Computed values

TaSiC2 (Pm), -1.5% uniaxial strain along [001] / rev-vdW-DF2 / density of states within about 0.4 eV of the Fermi level 0.337 states/eV per atom
TiRuO4 (P21/c, #14), under an applied pressure of 10 GPa / BLYP / density of states within about 0.4 eV of the Fermi level 0.638 states/eV per atom / spin polarisation near the Fermi level -4.21 % / largest spin moment on one atom 0.095 μB
CuFeOS (Pm, #6) / PBEsol / density of states within about 0.4 eV of the Fermi level 0.522 states/eV per atom / largest spin moment on one atom 3.228 μB
TiMoN2 (P-6, #174) / r2SCAN (remark: doubtful) / density of states within about 0.4 eV of the Fermi level 0.208 states/eV per atom
HfWO2 (P-6) / r²SCAN+rVV10 / density of states within about 0.4 eV of the Fermi level 0.500 states/eV per atom
HfMoSi (Pnma, #62) / TPSS / density of states within about 0.4 eV of the Fermi level 0.424 states/eV per atom
InB5N6 (P3m1) / PBE / density of states within about 0.4 eV of the Fermi level 0.128 states/eV per atom
ordered Hf0.5Zr0.5Sn0.5Si0.5S4 (Pmmm, #47) / PBEsol / density of states within about 0.4 eV of the Fermi level 0.129 states/eV per atom
NbW3Se8 (Pmm2, #25), (010) in-plane biaxial strain of -2% / LDA (remark: doubtful) / density of states within about 0.4 eV of the Fermi level 0.283 states/eV per atom
PdIr2Si3 (P4mm, #99) / PBEsol / density of states within about 0.4 eV of the Fermi level 0.482 states/eV per atom
LiTa2O5 (Pmmn, #59), cell parameters taken from LiV2O5 / PBE+D3(BJ) / density of states within about 0.4 eV of the Fermi level 0.194 states/eV per atom
Sn3PbGe4Si4 (Cm, #8), -0.5% [010] uniaxial strain / vdW-DF-C09 / density of states within about 0.4 eV of the Fermi level 0.059 states/eV per atom